First-principles data

RhSn (P213, #198), at p = 4.5 GPa | DFT-PBEsol | density of states within about 0.2 eV of the Fermi level 0.272 states/eV per atom